With r2SCAN+rVV10 on rev-vdW-DF2 geometries, we obtain for an ordered monolayer of the sulfonic acid C18H38O3S (R-SO3H → RSO3* + ½ H2, R = octadecyl) on (111) face of bare iridium (packing density 5.24 molecules/nm², 1 per supercell) (remark: this kind of calculation missed its lab check; such changes were mostly too negative) a change in work function on coating of -3.48 eV. With r²SCAN, we obtain for HfO2:Mg (Pca2₁, 6.25% cation-site substitution, 3.12% of O sites vacant for charge balance) ((111) thin film, in-plane biaxial strain 0%, one Hf30Mg2O62 quasirandom supercell, homogeneous ferroelectric switching along the Pbcm path in which O²⁻ penetrates the cation planes) (remark: not checked against measurements) a switching barrier of 180.9 meV per formula unit, an energy of the reversed state relative to the start, with the dopants left in place of 18.8 meV per formula unit and a spontaneous polarization (half the charge switched along c) of 69.9 μC/cm². With TASK, we obtain for an O vacancy near the amorphous-Al2O3/bixbyite-In2O3(001) interface (at a depth of 5.1 Å in amorphous Al2O3 from interface 2, 3-fold coordinated by Al) (remark: one site in one model; a nearby site is lower; a lower state of another sort isn't counted; the defect moves or rebonds away from this site; a lower structure may be missing; the same calculation in HSE06 missed its lab check) an effective correlation energy U (charge +1) of -0.90 eV. Calculations on the Si(SiH3)F2-H + ClO⁻ reaction (aqueous Si-H oxidation, cluster model of Si) (3 more waters included explicitly, 1 mol dm⁻³ etchant, oxidation proceeds stepwise) with r2SCAN-D4/SMD//B3LYP-D4 (remark: this method missed its lab check; the change with temperature is unreliable; only the oxidant's O transfer was searched, and its Cl transfer may be much faster) yield a log10 of the Eyring rate per bond in s⁻¹ (80 °C, 1 mol/L of etchant) of 6.0. With HSE, we obtain for an O vacancy holding one H in amorphous In-Mg oxide (In:Mg = 5:1) (remark: a learned potential made the glass; not checked against measurements; in r2SCAN it would probably ionise first at some sites) a standard deviation over sites of the lowest single-hop barrier (charge +1, H moves among the metals) of 0.53 eV. Calculations on those unreacted O-H bonds that were held in place (4 per cell) around the step O-HfI3* + H2S → O-HfI2(SH)* + HI (earlier: HfI4 binds at O-H and loses I as HI) on α-cristobalite SiO2(101) with 4.9 single silanols per nm² (1.6 nm² cell) with finite-field PBEsol (remark: not checked against measurements; the product may have lower forms; each bond is taken as a local mode) yield a summed infrared intensity of their stretches (after the step, field normal to the surface) of 242 km/mol. Calculations on Pt on Al's site in α-Al2O3 (space group R-3c) (net spin 1 μB at charge -4 and 0 μB at charge -5) with HISS + one-dimensional multiphonon theory with HSE06 coupling (remark: it has rearranged away from the named sites; one charge is never the lowest (negative U); the same atoms are lower as another defect; an unsure charge correction; one vibration describes it poorly; the repulsion is overstated; such values missed their lab check badly, and real capture can be far faster) yield a direct multiphonon capture cross-section at 300 K (electron capture at charge -4) of 3.3e-21 cm². With HSE, we obtain for substitutional Fe on the B site in c-BN (charge -1, spin 2, about D2d symmetry, nucleus: B with 4 N at 1.56 to 1.57 Å, 3.61 Å from the atom with the most spin, mean of 6 alike) a quadrupole coupling eQVzz/h of ¹¹B of -0.17 MHz and a net spin on the atom (in its Voronoi cell) of 0.000 electrons. With HSE06 on r2SCAN+rVV10 geometries, we obtain for polar orthorhombic (Pca21) HfO2 with Er on 6.25% of the cation sites and compensating vacancies on 1.56% of the O sites ((111) film at -2% biaxial strain, one quasi-random Hf30Er2O63 cell, uniform polarization reversal with the polar and spacer layers swapping roles) (remark: not checked against measurements) a switching barrier of 51.0 meV per formula unit. Calculations on the band of the O-H stretch of OH bonded to Al and In (one mode per cell) at the reacting site after the step O-H* + O-AlCl2* → (O)2AlCl* + HCl (earlier: AlCl3 monomer binds at O-H and loses Cl as HCl) on amorphous InGaZnO4 with 6.9 OH/nm² (in-plane cell area of 1.2 nm²) with r2SCAN+rVV10 (remark: one small patch, and a learned potential made the glass; other bonds also changed, which the equation doesn't show; the product may have lower forms) yield a mean length of the stretching bonds of 0.960 Å and a Cartesian force constant between the bond's two atoms (along the bond) of 50.5 eV/Å². With r2SCAN ΔSCF on r2SCAN+rVV10 geometries, we obtain for a C atom (bonded to 2 H, N and C; one of 6 alike) of intact adsorbed Ta(NtBu)(NEt2)3 on TiSi2(001) (Strukturbericht C54, clean surface) (adsorbed at a surface density of 0.64 × 10¹⁴ per cm²) (remark: its lab check passed, but had no case like this; the thin slab distorts; the surface is metastable, as it has a lower form; partly dissociated, with a bond stretched by over 18%; at best metastable, as a reacted form is lower; a bond of the surface opens) a core-level C 1s binding energy (from the Fermi level, calibrated to one measured line) of 285.61 eV. Calculations on a complex of substitutional Ga on the Zn site and substitutional N on the O site in OZn (charge +1, spin 1/2, about Cs symmetry, nucleus: Zn with 3 O at 1.93 to 1.94 Å and 1 N at 2.15 Å, 2.15 Å from the atom with the most spin) with PBEsol on HSE06 geometries (remark: the isotropic part lacks core polarization) yield an isotropic ⁶⁷Zn hyperfine coupling a of -15.8 MHz and an axial ⁶⁷Zn hyperfine coupling b (A∥ = a + 2b) of 7.09 MHz.